Computed values

* α-Al2O3, lithium hopping between interstitial positions, path: the lowest for long-range travel within one plane, charge +1: GGA-PBEsol (remark: a rival form or path lies close; not checked against measurements) lowest principal value of the saddle's elastic dipole less the ground state's orientation average (positive if it expands the crystal) 5.2 eV, middle principal value of the saddle's elastic dipole less the ground state's orientation average (positive if it expands the crystal) 8.1 eV, highest principal value of the saddle's elastic dipole less the ground state's orientation average (positive if it expands the crystal) 14.3 eV
* reactant complex of the gas-phase abstraction Ru(chd)(CO)3 + Cl → Ru(cyclo[CH2CHCHCHCHCH])(CO)3 + HCl, doublet; chd: 1,3-cyclohexadiene: PW6B95-D3(BJ)//ωB97X-D3(BJ) (remark: not checked against measurements) enthalpy at 298 K relative to the separated reactants -143.6 kJ/mol
* sinoite (Si2N2O), carbon dopant on a nitrogen site (C_N), net charge -1 e: r²SCAN Bader charge of Si (one atom 3.3 Å from the defect's centre) 3.12 e, Bader charge of O (one atom 3.5 Å from the defect's centre) -1.64 e
* amorphous-phase In2O3, O atom (bonded to 4 In; 2.67 Å from the defect) at an O vacancy holding two H (charge +2; as one H on metal and a hydroxyl; the missing O was bonded to 4 In; nearest metals In at 2.0 Å, In at 2.1 Å, In at 2.7 Å, In at 2.8 Å and In at 3.8 Å): r²SCAN (remark: such values missed their lab check; a learned potential made the glass) quadrupole coupling C_Q of ¹⁷O -2.38 MHz, field-gradient asymmetry η 0.70
* non-crystalline SiO2 with free OH at an areal density of 1.4 nm⁻², etch step (*O)3SiF + HF(g) + HF(g) → (*O)2SiF2 + *OH + HF(g) (HF breaking the Si-O back bond, with a second HF as the proton's relay), attack on the 1.65 Å bond of the Si with pre-reaction bonds to F (1.58 Å) and O (1.63, 1.63, 1.65 Å), in a cell of 1.45 nm²: r2SCAN+rVV10 (remark: one patch of a glass that a learned potential made; one site of one small amorphous model; other bonds change too; the surface is metastable, as it has a lower form) Si-F distance at the transition state (a bond that the reaction forms) 1.95 Å, F-H distance at the transition state (a bond that the reaction forms) 1.17 Å, O-H distance at the transition state (a bond that the reaction forms) 1.18 Å, F-H distance at the transition state (a bond that the reaction breaks, shorter of two) 1.12 Å, F-H distance at the transition state (a bond that the reaction breaks, longer of two) 1.17 Å, Si-O distance at the transition state (a bond that the reaction breaks) 1.86 Å
* gaseous CoF(CO)2, name: dicarbonylfluorocobalt: ωB97X-D3(BJ) zero-point energy 0.458 eV, lowest harmonic wavenumber 62 cm-1, highest harmonic wavenumber 2224 cm-1
* w-GaN with 18.8% Ti and 6.25% compensating vacancies on the cation sublattice, zero pressure, one Ga36Ti9N48 SQS: r2SCAN+rVV10 (remark: not checked against measurements) longitudinal sound speed along c at open circuit 7.51 km/s
* InP (F-43m), in biaxial tension in (100), equal strains in the plane, free along its normal: r²SCAN distance between the In-P neighbours that the load stretches most (at 22% biaxial strain) 2.746 Å, distance between the In-P neighbours that the load stretches most (at 23% biaxial strain) 2.752 Å, distance between the In-P neighbours that the load stretches most (at 24% biaxial strain) 2.707 Å
* dissociation step *CCCCC → *CCC + *C2 on the (211) facet of Rh: rev-vdW-DF2 (remark: this method missed its lab check) activation barrier from the adsorbed reactant 0.93 eV
* BAs (F-43m, cubic), (111) coherent twin boundary, rotation twin, 2% biaxial tensile strain in the plane: HSE06 on r2SCAN geometries (remark: not checked against measurements) fault energy 36.8 mJ/m²
* 4H-SiC (P63mc, hexagonal), carbon-site vacancy complexed with a chlorine dopant on a carbon site (V_C–Cl_C), 4H polytype, charge +2, spin 1/2, on the quasi-cubic site of C and the quasi-cubic site of C, about C1 symmetry, nucleus: C with 4 Si at 1.88 to 2.01 Å, 4.62 Å from the atom with the most spin: r2SCAN on HSE06 geometries net spin on the atom (in its Voronoi cell) 0.057 electrons
* HfZrO4 (Pc), Al on Zr's site next to N on O's site, an ordered alloy, in its lowest form at each charge: r²SCAN (remark: the supercell may bias an open shell's anisotropy; not checked against measurements) slope of the formation energy with tensile biaxial strain in the (001) plane (charge +3, Fermi level at the valence band top) -67 meV/%, slope of the formation energy with tensile strain under uniaxial stress along [100] (charge +3, Fermi level at the valence band top) -58 meV/%
* wurtzite GaN with 8.33% Mg and 8.33% Hf on the cation sublattice, (0001) epitaxial film, +2% biaxial strain, alloy modeled by one Ga40Mg4Hf4N48 SQS: r2SCAN+rVV10 effective coordination number of Ga 4.0, mean bond length of Ga 1.968 Å, effective coordination number of Mg 4.0, mean bond length of Mg 2.084 Å, effective coordination number of Hf 4.0, mean bond length of Hf 2.058 Å
* CH2NH(a) → CHNH(a) + H(a) on the Mo(321) facet: rev-vdW-DF2 (remark: not checked against measurements) reaction energy (each species adsorbed separately) -0.46 eV
* CH/RhSi(011) adlayer system with Si termination (MnP-type, b < a < c), slab cell with a surface area of 1.58 nm²: rev-vdW-DF2 (remark: not checked against measurements; the surface itself rearranges) mean formation energy per adsorbate (2.5 per nm², against CH4(g) and H2(g)) 1.90 eV, mean formation energy per adsorbate (5.1 per nm², against CH4(g) and H2(g)) 1.87 eV, mean formation energy per adsorbate (7.6 per nm², against CH4(g) and H2(g)) 1.87 eV, mean formation energy per adsorbate (10.1 per nm², against CH4(g) and H2(g)) 1.95 eV, mean formation energy per adsorbate (10.7 per nm², against CH4(g) and H2(g)) 1.98 eV, mean formation energy per adsorbate (11.4 per nm², against CH4(g) and H2(g)) 2.03 eV
* 4-formula-unit SrTiO3 perovskite supercell with 3 Ba substituted for Sr, lowest arrangement found, (110) film at -2% biaxial strain, space group Pmm2, pseudocubic axes a ≤ b: r2SCAN+rVV10 (remark: this method missed its lab check; for one orientation of the dopants; the cell is polar, so this may be a frozen ferroelectric's response; r2SCAN+rVV10 missed a lab check of how strain shifts anatase's soft mode; omits the quantum motion that keeps real SrTiO3 non-polar) soft-mode frequency along a 191 cm-1, soft-mode frequency along b 191 cm-1, soft-mode frequency along c 114 cm-1, soft-mode share of the ionic permittivity along a 0.17, soft-mode share of the ionic permittivity along b 0.17, soft-mode share of the ionic permittivity along c 0.17
* gas-phase dissociation SnCl4(SMe2) → SnCl3(SMe2) + Cl: PBE0-D3(BJ)//ωB97X-D3(BJ) (remark: not checked against measurements) bond dissociation energy at 0 K 3.32 eV
* gas-phase ion-pair formation e⁻ + Fe(CO)3(SMe2) → Fe(CO)3⁻ + Me2S⁺ + e⁻: PBE0-D3(BJ)//ωB97X-D3(BJ) (remark: not checked against measurements; a ground state's spin is unsure) thermochemical threshold energy at 0 K 8.14 eV
* α-PbO2-type TiO2 with 2 Sr for Ti and 2 O vacancies in 8 formula units, lowest-energy configuration found, zero stress, space group P1: HSE06 on r2SCAN+rVV10 geometries (remark: not checked against measurements; the α-PbO2-type cell is probably only metastable; the α-PbO2-type cell is partly reconstructed; the α-PbO2-type cell's phonons weren't tested) calculated band gap 4.4 eV
* gaseous GeFCl2, name: dichlorofluorogermyl radical: ωB97X-D3(BJ) harmonic wavenumber (mode 1 of 6 in ascending order) 132 cm-1, harmonic wavenumber (mode 2 of 6 in ascending order) 186 cm-1, harmonic wavenumber (mode 3 of 6 in ascending order) 204 cm-1, harmonic wavenumber (mode 4 of 6 in ascending order) 417 cm-1, harmonic wavenumber (mode 5 of 6 in ascending order) 450 cm-1, harmonic wavenumber (mode 6 of 6 in ascending order) 706 cm-1
* gas-phase reaction InMe2(dmp) + H2O → InMe(OH)(dmp) + CH4, dmp: 3-dimethylaminopropyl: ωB97M-V//PBE0-D3(BJ) (remark: not checked against measurements) reaction enthalpy at 298 K -72.2 kJ/mol, Gibbs energy of reaction at 298 K and 1 bar -69 kJ/mol, Gibbs energy of reaction at 500 K and 1 bar -66 kJ/mol, Gibbs energy of reaction at 700 K and 1 bar -63 kJ/mol
* the aqueous cleavage of the Si-Cl bond of SiH2(SiH3)-Cl (a cluster model of silicon after a halogen's etch) by acid hydrolysis with H3O⁺, 3 further explicit waters, etchant at 1 mol/L, associative path: DLPNO-CCSD(T)/CBS//B3LYP-D4 plus ωB97M-V/SMD solvation (remark: this method missed its lab check; no saddle was found, so a constrained structure stands in for it; probably too high, as the hydronium must stay beside the bond) Gibbs energy of the first transition state relative to the separated reactants (Si-O forms, 25 °C) 57.2 kJ/mol
* step in which adsorbed CH3C(O)NCH2 and adsorbed O react to give adsorbed CH3C(O)NCH and adsorbed OH on Ru(10-15): harmonic transition-state theory on r2SCAN+rVV10//rev-vdW-DF2 (remark: the same calculation in rev-vdW-DF2 missed its lab check on barriers) log10 of the forward rate constant in s⁻¹ (200 °C, per site at unit coverages) -3.2, log10 of the forward rate constant in s⁻¹ (300 °C, per site at unit coverages) -0.5, log10 of the forward rate constant in s⁻¹ (400 °C, per site at unit coverages) 1.5, log10 of the backward rate constant in s⁻¹ (300 °C, per site at unit coverages) 3.0
* beta-Si3N4 (P63/m, hexagonal), silver interstitial (Ag_i): HSE (remark: a lower state may be missing; less sure for a partly filled d or f shell; the host's gap may be too narrow; this method missed its lab check) transition level above valence band (-1/-3) 5.19 eV, transition level below conduction band (-1/-3) 0.58 eV